Calculated properties

Within r²SCAN-D4//ωB97X-D3(BJ), the gas-phase ligand exchange RuOF4 + SiH3N(CH3)2 → RuO(N(CH3)2)F3 + SiH3F (remark: not checked against measurements) is found to have an enthalpy change from reactants to products at 298 K of -185.6 kJ mol⁻¹.
An O atom (bonded to 3 In and 1 Zn; 3.42 Å from the defect) at an O vacancy holding one H (charge -1; as H on metal; the missing O was bonded to 1 In, 1 Ga and 1 Zn; nearest metals Ga at 1.7 Å, Zn at 1.9 Å, Zn at 2.9 Å, In at 3.2 Å and In at 3.6 Å) in amorphous InGaZnO4 of low density (5.24 g/cm³) was studied in DFT-r2SCAN (remark: such values missed their lab check; a learned potential made the glass; it may ionize in a larger cell; metals trap two of the electrons, and in HSE06 such forms are almost never as stable as charge +1), where its C_Q (e²qQ/h) of ¹⁷O equals 3.69 MHz and its asymmetry parameter η of the electric field gradient tensor equals 0.48.
ZrCl<sub>4</sub> on mono-F-terminated Si(100)-(2×1), both dimer atoms carrying one F each (coverage 0.85 per nm², reacted: split into ZrFCl3 (with F from the surface, on F) and Cl (on Si), 1 Zr-Cl bond opened) was studied in HSE06-D3//r²SCAN+rVV10 (remark: not checked against measurements; other products may be lower), where its reactive chemisorption energy, gas-phase reference (negative = exothermic) equals -0.96 eV.
An O atom (bonded to 4 Zn; 3.06 Å from the defect) at an O vacancy (charge +2; the missing O was bonded to 2 In and 1 Zn; nearest metals In at 2.3 Å, Zn at 2.3 Å, In at 2.7 Å, Zn at 2.8 Å and Zn at 2.9 Å) in amorphous In-Zn mixed oxide with a molar In-to-Zn ratio of 1:3 was studied in HSE06 on r²SCAN geometries (remark: such values missed their lab check; a learned potential made the glass), where its C_Q (e²qQ/h) of ¹⁷O equals 1.77 MHz.